K2SnO3 in Pnma
functional: r²SCAN
net spin moment: 0.0 μB per atom

Sr2Ca2Sb2O in I4/mmm, No. 139
functional: r²SCAN
net spin moment: 0.0 μB per atom

murdochite-type Ni6MnO8
functional: r²SCAN+U
remark: the magnetic order is undecided
net spin moment: 0.2 μB per atom

CuZn3InS5 in P1, No. 1
functional: r²SCAN
net spin moment: 0.0 μB per atom

LaPS in Pnma, No. 62
functional: r²SCAN
net spin moment: 0.0 μB per atom

CoNi3 in R-3m, No. 166
functional: r²SCAN
net spin moment: 1.0 μB per atom
observed: Co0.25Ni0.75 (alloy, fcc, Fm-3m): saturation moment per atom = 0.876 μB (298 K)

Mn3CoB4 in Pm, No. 6
functional: r²SCAN
net spin moment: 0.8 μB per atom

SrAu2In2 in Pnma
functional: PBEsol
net spin moment: 0.0 μB per atom

Ca3(TeO3)2Br2 in C2/m, No. 12
functional: r²SCAN+rVV10
net spin moment: 0.0 μB per atom

ScVO3 in R-3, No. 148
functional: HSE06
remark: the magnetic order is undecided
net spin moment: 0.0 μB per atom

Gd3YO6 in Ia-3, No. 206
functional: r²SCAN
net spin moment: 0.0 μB per atom

Gd3Co2Ge4 in C2/m, No. 12
functional: r²SCAN
net spin moment: 0.0 μB per atom